formula	space group	functional	ΔH_f [eV atom⁻¹]
rhombohedral Rh₃Zn₂Si₂	R-3m, no. 166	r2SCAN meta-GGA	-0.6
CsV2SbO8	P21/c	r2SCAN meta-GGA	-2.3
tetragonal LaAg₂GaAl	P4/nmm, no. 129	r2SCAN meta-GGA	-0.4
MgHfB4	P6/mmm	r2SCAN meta-GGA	-0.6
rhombohedral Ni₅Sb(PO₄)₆	R3, no. 146	r2SCAN+U	-1.9
tetragonal CaSc₂In₂	P4/mbm, no. 127	r2SCAN meta-GGA	-0.4
tetragonal Sr₃Au₂	P4/mbm, no. 127	r2SCAN meta-GGA	-0.7
monoclinic AgSBr	C2/m, no. 12	r2SCAN+rVV10	-0.2
monoclinic SmFeGe₂O₇	P2₁/c, no. 14	r2SCAN+U	-2.4
monoclinic CaHI₂	C2/m, no. 12	r2SCAN+rVV10	-1.4
orthorhombic YCrFe₁₁	Imm2, no. 44	r2SCAN meta-GGA	0.0
hexagonal Sc₂Ga	P6₃/mmc, no. 194	r2SCAN meta-GGA	-0.5
monoclinic C₁₀H₈Br₂HgN₂S₂	C2/c, no. 15	r2SCAN+rVV10	0.0
hexagonal ScZrCd₆	P-6m2, no. 187	r2SCAN meta-GGA	-0.2
SrRhPtSi2	I-4m2	r2SCAN meta-GGA	-0.9
monoclinic Rb₃LaPu₂Se₆	C2/m, no. 12	r2SCAN+rVV10	-1.9